AlAs<sub>2</sub>Ga<sub>4</sub>InSb<sub>4</sub> in C2
functional: DFT-PBEsol
arithmetic mean of the Voigt and Reuss shear moduli: 30.26 GPa
modulus of elasticity (Hill average): 76.52 GPa
Γ-point frequency of the computational cell's topmost phonon branch: 326.9 cm-1
ΔH<sub>mix</sub> relative to Ga<sub>2</sub>AlAsSb<sub>2</sub> (Imm2) and Ga<sub>2</sub>InAsSb<sub>2</sub> (Imm2): -0.149 meV atom⁻¹
Poisson's ratio (Hill): 0.264
empirical Vickers hardness estimate: 4.570 GPa